## vapor-phase elimination of atomic H from SiHF₂Cl to give SiF₂Cl
CCSD(T)//ωB97X-D3(BJ) results
remark: not checked against measurements
BDE at 0 K: 4.17 eV